Simulation summary

HfGaGe (Imma); HISS; density of states within about 0.2 eV of the Fermi energy: 0.429 states/eV per atom
WC-type hafnium monosulfide (P-6m2), -2.4% biaxial strain in the (11-20) plane; DFT (PBEsol); density of states within about 0.2 eV of the Fermi energy: 0.066 states/eV per atom; strain energy per atom: 18.16 meV per atom; direction-averaged in-plane stress σip (positive for tension): -7.520 GPa